{"formula": "TiNb2", "sg": "#63", "xc": "r2SCAN meta-GGA", "energy of formation [eV per atom]": 0.0}
{"formula": "Nb4Mn4GaSb3", "sg": "P-43m", "xc": "DFT (PBE)", "energy of formation [eV per atom]": 0.0}
{"formula": "Be10P2Se7", "sg": "#119", "xc": "HSE06 hybrid DFT", "theoretical band gap [eV]": 2.1}
{"formula": "full-Heusler Ru2TiGe", "xc": "r2SCAN meta-GGA", "net moment [μB per atom]": 0.0}